Gd7RuI12 (space group #148), substitutional Br impurity at the I site (site 2 of 2), 8.33% Br doping | PBEsol | length of lattice vector a 15.45 Å | lattice parameter c 10.70 Å | average distance from the dopant site to its 3 nearest neighbors 2.936 Å | relative change in volume per atom 0.057 %
Ag2ZnGeSe4 (space group I-4), B substituting for Ge, 1 in 5 | r²SCAN | length of lattice vector a 5.957 Å | lattice parameter c 10.88 Å | average distance from the dopant site to its 4 nearest neighbors 2.083 Å | relative change in volume per atom -2.792 %
MgCu2Zn4 (space group #166) | HISS | calculated energy gap 0.00 eV
Ru2Rh3Pt4 (space group C2/m) | r²SCAN+SOC (remark: doubtful: it includes the strain energy of another functional's geometry) | formation energy per atom -0.03 eV/atom